r2SCAN+SOC predicts that ZrAu in P4/nmm has a density of states within about 0.4 eV of the Fermi energy of 0.517 states/eV per atom.

GGA-PBEsol gives AgMg₃Ba₂ in #166 a density of states within about 0.4 eV of the Fermi energy of 0.879 states/eV per atom.

optPBE-vdW predicts that a neutral Zr vacancy in Zr4TaN4 in I4/m (36-atom cell) has a density of states within about 0.4 eV of the Fermi energy of 0.389 states/eV per atom.

DFT-LDA gives an Au atom occupying a Ru lattice site (Au_Ru) in Ru₂MoTi₃ in #123 (substituted fraction x = 1/8) a density of states within about 0.4 eV of the Fermi energy of 0.694 states/eV per atom.

HSE06 hybrid DFT gives TaHf₃N₄ in #25 a density of states within about 0.4 eV of the Fermi energy of 0.263 states/eV per atom.

HSE06 hybrid DFT gives a neutral Cu vacancy (4-fold site) in covellite CuS in P63/mmc (36-atom cell) a density of states within about 0.4 eV of the Fermi energy of 0.267 states/eV per atom.

DFT-LDA predicts that Al₂GaCu₉ in #123 has a density of states within about 0.4 eV of the Fermi energy of 0.275 states/eV per atom.

GGA-PBEsol gives anticotunnite Mg₂Si a density of states within about 0.4 eV of the Fermi energy of 0.227 states/eV per atom.

DFT-LDA predicts that a Sn atom occupying a Ga lattice site (Sn_Ga) (site 4 of 4) in Al₃Ga₇ in #2 (substituted fraction x = 1/28) (remark: doubtful: the cells may differ in a second way, such as a distortion that only some of them made, so their differences needn't come from the stated change) has a density of states within about 0.4 eV of the Fermi energy of 0.362 states/eV per atom.

GGA-PBEsol gives a neutral Ni-on-Pt antisite (next to 12 Ni) in MnPt3Ni8 in P2/m (24-atom cell) a density of states within about 0.4 eV of the Fermi energy of 1.436 states/eV per atom, a spin polarization ratio near the Fermi energy of -37.10 %, a net magnetic moment of the simulation cell (spin only) of 18.51 Bohr magnetons and a highest spin moment of any atom of 3.186 Bohr magnetons.

GGA-PBEsol predicts that a neutral vacancy on the Ru sublattice (V_Ru) in PtRhRuNb in #47 (32-atom simulation cell) has a density of states within about 0.4 eV of the Fermi energy of 0.611 states/eV per atom.

HSE06 hybrid DFT gives WLuO₄ in #13 a density of states within about 0.4 eV of the Fermi energy of 0.227 states/eV per atom.

r2SCAN+SOC predicts that a neutral vacancy on the Mo sublattice (V_Mo) (site 3 of 3) in Mo₇Nb in #166 (32-atom simulation cell) has a density of states within about 0.4 eV of the Fermi energy of 0.586 states/eV per atom.

GGA-PBEsol gives FeRhCaAs₂ in #22 a density of states within about 0.4 eV of the Fermi energy of 0.648 states/eV per atom.

r2SCAN-L predicts that a neutral vacancy on the Mo sublattice (V_Mo) in MoNb₃ in #123 (32-atom simulation cell) has a density of states within about 0.4 eV of the Fermi energy of 1.173 states/eV per atom.

r2SCAN meta-GGA gives Al₂Zn₁₃ in #166 a density of states within about 0.4 eV of the Fermi energy of 0.281 states/eV per atom.

BLYP gives LaAu3Ge in P1 a density of states within about 0.4 eV of the Fermi energy of 0.441 states/eV per atom.

r2SCAN meta-GGA predicts that a neutral Si vacancy (site 5 of 15) in SnSi15 in P3m1 (64-atom cell) has a density of states within about 0.4 eV of the Fermi energy of 0.088 states/eV per atom.

r2SCAN meta-GGA gives a neutral Sc vacancy in ScRhNi4 in F-43m (24-atom cell) a density of states within about 0.4 eV of the Fermi energy of 1.221 states/eV per atom, a spin polarization ratio near the Fermi energy of -62.76 %, a net magnetic moment of the simulation cell (spin only) of 12.57 Bohr magnetons and a highest spin moment of any atom of 0.745 Bohr magnetons.

GGA-PBEsol gives a Hf atom occupying a Zr lattice site (Hf_Zr) in Co₄TaZr in #216 (substituted fraction x = 1/4) a density of states within about 0.4 eV of the Fermi energy of 1.325 states/eV per atom, a spin polarization ratio near the Fermi energy of -15.39 %, a net magnetic moment of the simulation cell (spin only) of 5.978 Bohr magnetons and a highest spin moment of any atom of 0.423 Bohr magnetons.

HSE06 hybrid DFT gives Ni substituting for Cu in CsCu4S3 in P4/mmm (1 in 16) a density of states within about 0.4 eV of the Fermi energy of 0.303 states/eV per atom, a spin polarization ratio near the Fermi energy of 17.31 %, a net magnetic moment of the simulation cell (spin only) of 0.465 Bohr magnetons and a highest spin moment of any atom of 1.470 Bohr magnetons.

r2SCAN+SOC gives Ir₂CaSi in #141 a density of states within about 0.4 eV of the Fermi energy of 0.434 states/eV per atom.

optB88-vdW predicts that MgLaRhGe2 in I-4m2 has a density of states within about 0.4 eV of the Fermi energy of 0.533 states/eV per atom.

HSE06 hybrid DFT gives a neutral vacancy on the Co sublattice (V_Co) in Co₂LaBP in #107 (25-atom simulation cell) a density of states within about 0.4 eV of the Fermi energy of 0.357 states/eV per atom.

r2SCAN meta-GGA gives Sc₅Ge₂Te₂ in #64 a density of states within about 0.4 eV of the Fermi energy of 0.788 states/eV per atom.

r2SCAN meta-GGA predicts that neutral B in an interstitial position (Bᵢ) in Y₃AsS₂ in #71 (30-atom simulation cell) has a density of states within about 0.4 eV of the Fermi energy of 0.345 states/eV per atom.

r2SCAN meta-GGA predicts that a neutral Au-on-Mg antisite in MgScAu4Zn2 in R-3m (32-atom cell) has a density of states within about 0.4 eV of the Fermi energy of 0.345 states/eV per atom.

HSE12 predicts that a Zn atom occupying a Cu lattice site (Zn_Cu) in Cu₂Ca₃ in #127 (substituted fraction x = 1/12) has a density of states within about 0.4 eV of the Fermi energy of 0.535 states/eV per atom.

HSE06 hybrid DFT predicts that a neutral Mg-on-Al antisite defect (Mg_Al) in Al₂Ga₂Mg in #139 (45-atom simulation cell) (remark: doubtful) has a density of states within about 0.4 eV of the Fermi energy of 0.236 states/eV per atom.

optB88-vdW predicts that Au₂Pt₂Mg₇ in #44 has a density of states within about 0.4 eV of the Fermi energy of 0.316 states/eV per atom.

r2SCAN meta-GGA gives a neutral Rb vacancy (6-fold site) in Rb4NiO4 in C2/m (36-atom cell) a density of states within about 0.4 eV of the Fermi energy of 0.409 states/eV per atom, a spin polarization ratio near the Fermi energy of -87.10 %, a net magnetic moment of the simulation cell (spin only) of 9.003 Bohr magnetons and a highest spin moment of any atom of 1.063 Bohr magnetons.

DFT-LDA predicts that AuYSi in #36 has a density of states within about 0.4 eV of the Fermi energy of 0.458 states/eV per atom.